Computed values

According to transition-state theory on r²SCAN+rVV10, the reaction CH3O3S* → CH3O2S* + O* at a full inhibitor layer of methanesulfonic acid (bound by MeSO3H → CH3SO3* + ½ H2; 5.7 per nm²) on clean Ru(0001) (1.57 nm² of surface per supercell) (remark: this method missed its lab check on layers' densities and losses; faster ways of decomposing weren't searched; the product can fall back, so it assumes a further step that takes 1 s; the products may lie far above their lowest places; with estimated vibrations) has a log10 of the net rate per site in s⁻¹, ignoring competing reactions (150 °C) of -16.4, a log10 of the net rate per site in s⁻¹, ignoring competing reactions (250 °C) of -13.0, a log10 of the net rate per site in s⁻¹, ignoring competing reactions (350 °C) of -10.6 and a log10 of the net rate per site in s⁻¹, ignoring competing reactions (450 °C) of -9.0. According to transition-state theory on optB88-vdW//r²SCAN+rVV10, the reaction O-H* + Hf(NMe2)4 → O-Hf(NMe2)3* + HNMe2 (Hf(NMe2)4 = tetrakis(dimethylamido)hafnium) at a full inhibitor layer of octylphosphonic acid (bound by OctPO3H2 + OH* → PC8H17O3* + H* + H2O; 5.0 per nm²) on amorphous HfO2 with 6.7 OH per nm² (1.19 nm² cell, gas at 10 Pa) (remark: not checked against measurements; from a constrained structure, not a true saddle; one patch of a glass that a learned potential made; the final products' energy is unknown; the reference layer relaxed to a lower form; with estimated vibrations) has a log10 of the net rate per site in s⁻¹, ignoring competing reactions (150 °C) of -190.6, a log10 of the net rate per site in s⁻¹, ignoring competing reactions (250 °C) of -155.2 and a log10 of the net rate per site in s⁻¹, ignoring competing reactions (350 °C) of -131.2. At the transition-state theory on ωB97M-V//r²SCAN+rVV10 level, the reaction N-H* + Hf(NMe2)4 → N-Hf(NMe2)3* + HNMe2 (Hf(NMe2)4 = tetrakis(dimethylamido)hafnium) at a full inhibitor layer of octylphosphonic acid (bound by OctPO3H2 + NH2* → PC8H18O3* + NH3; 4.3 per nm²) on amorphous Si3N4 with 4.3 NH2 and 4.3 NH per nm² (1.16 nm² cell, gas at 10 Pa) (remark: not checked against measurements; from a constrained structure, not a true saddle; its edge-sharing tetrahedra may be unusually reactive; one patch of a glass that a learned potential made; other bonds change too; the final products' energy is unknown; the slab has a lower form; with estimated vibrations) shows a log10 of the net rate per site in s⁻¹, ignoring competing reactions (150 °C) of -144.2, a log10 of the net rate per site in s⁻¹, ignoring competing reactions (250 °C) of -117.9 and a log10 of the net rate per site in s⁻¹, ignoring competing reactions (350 °C) of -100.1. At the transition-state theory on rev-vdW-DF2//r²SCAN+rVV10 level, the reaction Hf(NMe2)4 → Hf(NMe2)3* + NMe2* (Hf(NMe2)4 = tetrakis(dimethylamido)hafnium) at a full inhibitor layer of (3-aminopropyl)triethoxysilane (bound by APTES → SiC7H18NO2* + C2H5O*; 1.3 per nm²) on bare W(110) (1.48 nm² cell, gas at 10 Pa) (remark: not checked against measurements; a product has no bond to the surface, and might desorb; an unconfirmed saddle; its electronic state is in doubt; the product can fall back, so it assumes a further step that takes 1 s; the reference layer relaxed to a lower form; with estimated vibrations) shows a log10 of the net rate per site in s⁻¹, ignoring competing reactions (150 °C) of -34.8, a log10 of the net rate per site in s⁻¹, ignoring competing reactions (250 °C) of -29.5 and a log10 of the net rate per site in s⁻¹, ignoring competing reactions (350 °C) of -26.9. According to transition-state theory on optB88-vdW//r²SCAN+rVV10, the reaction Ru(tmm)(CO)3 → RuC6H6O2* + CO* (Ru(tmm)(CO)3 = tricarbonyl(trimethylenemethane)ruthenium) at a full inhibitor layer of butanethiol (bound by BuSH → C4H9S* + ½ H2; 5.0 per nm²) on 0.50 ML O/Mo(110) in the (2×1) phase (3-fold hollow sites) (lateral cell area 1.82 nm², under 10 Pa of gas) (remark: not checked against measurements; a structure isn't fully relaxed; from a constrained structure, not a true saddle; the final products' energy is unknown; with estimated vibrations) has a log10 of the net rate per site in s⁻¹, ignoring competing reactions (150 °C) of -40.3, a log10 of the net rate per site in s⁻¹, ignoring competing reactions (250 °C) of -32.8 and a log10 of the net rate per site in s⁻¹, ignoring competing reactions (350 °C) of -27.7. According to transition-state theory on rev-vdW-DF2//r²SCAN+rVV10, the reaction [C5H8N]* + Ru(tmm)(CO)3 → [C5H8N]Ru(tmm)(CO)2* + CO (Ru(tmm)(CO)3 = tricarbonyl(trimethylenemethane)ruthenium) at a full inhibitor layer of pentanenitrile (bound by BuCN → C5H8N* + ½ H2; 2.8 per nm²), less one molecule per cell, on bare TiN(100) slab (lateral cell area 1.78 nm², under 10 Pa of gas) (remark: not checked against measurements; a higher saddle may lie on the way; an unconfirmed saddle; with estimated vibrations) has a log10 of the net rate per site in s⁻¹, ignoring competing reactions (150 °C) of -16.4, a log10 of the net rate per site in s⁻¹, ignoring competing reactions (250 °C) of -13.8 and a log10 of the net rate per site in s⁻¹, ignoring competing reactions (350 °C) of -12.0. According to transition-state theory on rev-vdW-DF2//r²SCAN+rVV10, the reaction Mo(PhEt)(PhEt·H)* + H2 → MoH(PhEt)* + PhEt·H2 on amorphous Al2O3 with 7.2 OH per nm², carrying the product of O-H* + Mo(PhEt)2 → O-Mo(PhEt)(PhEt·H)* (2.22 nm² cell, gas at 10 Pa) (remark: not checked against measurements; a lower path may exist; a spin crossing wasn't calculated; a structure isn't fully relaxed; an unconfirmed saddle; its electronic state is in doubt; one patch of a glass that a learned potential made; the saddle may be that of another motion; the slab has a lower form; with estimated vibrations) has a log10 of the net rate per site in s⁻¹, ignoring competing reactions (150 °C) of -13.4, a log10 of the net rate per site in s⁻¹, ignoring competing reactions (250 °C) of -9.7, a log10 of the net rate per site in s⁻¹, ignoring competing reactions (350 °C) of -7.3 and a log10 of the net rate per site in s⁻¹, ignoring competing reactions (450 °C) of -5.7. At the transition-state theory on ωB97M-V//r²SCAN+rVV10 level, the reaction Si-H* + Si3H8 → Si-SiH3* + SiH3(SiH3) on Si(110) surface with each topmost Si atom capped by one hydrogen atom (lateral cell area 1.25 nm², under 10 Pa of gas) (remark: r2SCAN+rVV10 missed its lab check on sticking probabilities) shows a log10 of the net rate per site in s⁻¹, ignoring competing reactions (150 °C) of -28.8, a log10 of the net rate per site in s⁻¹, ignoring competing reactions (250 °C) of -23.4, a log10 of the net rate per site in s⁻¹, ignoring competing reactions (350 °C) of -19.7 and a log10 of the net rate per site in s⁻¹, ignoring competing reactions (450 °C) of -17.0. According to transition-state theory on rev-vdW-DF2//r²SCAN+rVV10, the reaction O-H* + Ru(cymene)(chd) → O-Ru(chd)(cymene·H)* (Ru(cymene)(chd) = (1,3-cyclohexadiene)(p-cymene)ruthenium) on amorphous Ta2O5 with 4.7 OH per nm² (1.27 nm² cell, gas at 10 Pa) (remark: this method missed its lab check on sticking probabilities; a lower path may exist; one patch of a glass that a learned potential made; the product can fall back, so it assumes a further step that takes 1 s; the slab has a lower form; with estimated vibrations) has a log10 of the net rate per site in s⁻¹, ignoring competing reactions (150 °C) of -15.6, a log10 of the net rate per site in s⁻¹, ignoring competing reactions (250 °C) of -15.8, a log10 of the net rate per site in s⁻¹, ignoring competing reactions (350 °C) of -16.0 and a log10 of the net rate per site in s⁻¹, ignoring competing reactions (450 °C) of -16.1. At the transition-state theory on HSE06-D3(BJ)//r²SCAN+rVV10 level, the reaction Ru(tmm)(CO)3 → Ru(tmm)(CO)2* + CO (Ru(tmm)(CO)3 = tricarbonyl(trimethylenemethane)ruthenium) at a full inhibitor layer of 3-hexyne (bound by hexyne + H* → C6H11*; 2.8 per nm²), less one molecule per cell, on OH-terminated wz-CoO(0001), 5.7 bridge-bonded OH per nm², a model for cobalt's native oxide (lateral cell area 1.40 nm², under 10 Pa of gas) (remark: not checked against measurements; an unconfirmed saddle; with estimated vibrations) shows a log10 of the net rate per site in s⁻¹, ignoring competing reactions (150 °C) of -20.4, a log10 of the net rate per site in s⁻¹, ignoring competing reactions (250 °C) of -16.6 and a log10 of the net rate per site in s⁻¹, ignoring competing reactions (350 °C) of -14.0. At the transition-state theory on r²SCAN+rVV10 level, the reaction Hf(MeCp)2Me2 → Hf(MeCp)2Me* + Me* (Hf(MeCp)2Me2 = dimethylbis(methylcyclopentadienyl)hafnium) on amorphous MoO3 with 4.1 OH per nm² (a model of molybdenum's native oxide) (1.46 nm² cell, gas at 10 Pa) (remark: this method missed its lab check on sticking probabilities; an upper limit; from a constrained structure, not a true saddle; one patch of a glass that a learned potential made; the product can fall back, so it assumes a further step that takes 1 s; with estimated vibrations) shows a log10 of the net rate per site in s⁻¹, ignoring competing reactions (150 °C) of -2.4, a log10 of the net rate per site in s⁻¹, ignoring competing reactions (250 °C) of -2.3, a log10 of the net rate per site in s⁻¹, ignoring competing reactions (350 °C) of -2.2 and a log10 of the net rate per site in s⁻¹, ignoring competing reactions (450 °C) of -3.0. According to transition-state theory on r²SCAN+rVV10, the reaction Mn(iPr-amd)2 → C16H33MnN4* + H* (by C-H scission; Mn(iPr-amd)2 = bis(N,N'-diisopropylacetamidinato)manganese) on clean Cu(111) (lateral cell area 1.48 nm², under 10 Pa of gas) (remark: this method missed its lab check on sticking probabilities; assumes that the H is carried off; crowded by its periodic images; the adsorbed molecule has a nearly broken bond; with estimated vibrations) has a log10 of the net rate per site in s⁻¹, ignoring competing reactions (150 °C) of 3.1, a log10 of the net rate per site in s⁻¹, ignoring competing reactions (250 °C) of 4.1, a log10 of the net rate per site in s⁻¹, ignoring competing reactions (350 °C) of 4.1 and a log10 of the net rate per site in s⁻¹, ignoring competing reactions (450 °C) of 4.0. At the transition-state theory on r²SCAN+rVV10 level, the reaction O-H* + CCTBA → O-Co2(CO)6(C6H10·H)* (CCTBA = dicobalt hexacarbonyl tert-butylacetylene) at a full inhibitor layer of (dimethylamino)trimethylsilane (bound by SiMe3(NMe2) + H* → SiC3H9* + C2H7N; 2.8 per nm²) on amorphous SiO2 with 4.1×10¹⁴ OH/cm² (lateral cell area 1.45 nm², under 10 Pa of gas) (remark: not checked against measurements; a structure isn't fully relaxed; from a constrained structure, not a true saddle; one patch of a glass that a learned potential made; other bonds change too; the final products' energy is unknown; the slab has a lower form; with estimated vibrations) shows a log10 of the net rate per site in s⁻¹, ignoring competing reactions (150 °C) of -47.1, a log10 of the net rate per site in s⁻¹, ignoring competing reactions (250 °C) of -38.7 and a log10 of the net rate per site in s⁻¹, ignoring competing reactions (350 °C) of -33.0. According to transition-state theory on r²SCAN+rVV10, the reaction Ru(EtCp)2 → C14H17Ru* + H* (by C-H scission; Ru(EtCp)2 = bis(ethylcyclopentadienyl)ruthenium) at a full inhibitor layer of acetic acid (bound by AcOH + OH* → C2H3O2* + H2O; 3.8 per nm²), less one molecule per cell, on model ruthenium native oxide, disordered RuO2 on Ru(0001), OH density 3.8 per nm² (lateral cell area 1.57 nm², under 10 Pa of gas) (remark: not checked against measurements; from a constrained structure, not a true saddle; one patch of a glass that a learned potential made; the product can fall back, so it assumes a further step that takes 1 s; the reference layer relaxed to a lower form; with estimated vibrations) has a log10 of the net rate per site in s⁻¹, ignoring competing reactions (150 °C) of -12.0, a log10 of the net rate per site in s⁻¹, ignoring competing reactions (250 °C) of -12.5 and a log10 of the net rate per site in s⁻¹, ignoring competing reactions (350 °C) of -12.8. At the transition-state theory on rev-vdW-DF2//r²SCAN+rVV10 level, the reaction Mo(PhEt)* + H2 → MoH(PhEt)* + H* (with that H on an atom that held the fragment) on amorphous WO3 with 4.1 OH per nm² (a model of tungsten's native oxide), carrying the product of Mo(PhEt)2 → Mo(PhEt)* + PhEt (lateral cell area 1.46 nm², under 10 Pa of gas) (remark: not checked against measurements; a higher saddle may lie on the way; a lower path may exist; a spin crossing wasn't calculated; one patch of a glass that a learned potential made; the path runs on past a lower product; the precursor's own reaction is doubtful; the product can fall back, so it assumes a further step that takes 1 s; with estimated vibrations) shows a log10 of the net rate per site in s⁻¹, ignoring competing reactions (150 °C) of -11.2, a log10 of the net rate per site in s⁻¹, ignoring competing reactions (250 °C) of -10.9, a log10 of the net rate per site in s⁻¹, ignoring competing reactions (350 °C) of -10.7 and a log10 of the net rate per site in s⁻¹, ignoring competing reactions (450 °C) of -10.6. At the transition-state theory on optB88-vdW//r²SCAN+rVV10 level, the reaction HfCl4 → HfCl4* (between the inhibitors) at a full inhibitor layer of 3-hexyne (bound by hexyne + H* → C6H11*; 2.8 per nm²) on Cu2O(100) with 5.6 bridging OH per nm² (a model of copper's native oxide) (1.43 nm² cell, gas at 10 Pa) (remark: not checked against measurements; a lower path may exist; from a constrained structure, not a true saddle; the top may be a constrained point on the way into the layer; with estimated vibrations) shows a log10 of the net rate per site in s⁻¹, ignoring competing reactions (150 °C) of -1.0, a log10 of the net rate per site in s⁻¹, ignoring competing reactions (250 °C) of -0.9 and a log10 of the net rate per site in s⁻¹, ignoring competing reactions (350 °C) of -1.3. At the transition-state theory on optB88-vdW//r²SCAN+rVV10 level, the reaction Ge-H* + MoOCl4 → Ge-Cl* + MoHOCl3 on Si0.5Ge0.5(100) with OH on each dimer's Si and H on its Ge, on alternate sides of the row (lateral cell area 1.22 nm², under 10 Pa of gas) (remark: r2SCAN+rVV10 missed its lab check on sticking probabilities; an electron probably moves on adsorption; one random arrangement of the alloy; with estimated vibrations) shows a log10 of the net rate per site in s⁻¹, ignoring competing reactions (150 °C) of 0.3, a log10 of the net rate per site in s⁻¹, ignoring competing reactions (250 °C) of 2.6, a log10 of the net rate per site in s⁻¹, ignoring competing reactions (350 °C) of 3.8 and a log10 of the net rate per site in s⁻¹, ignoring competing reactions (450 °C) of 3.9.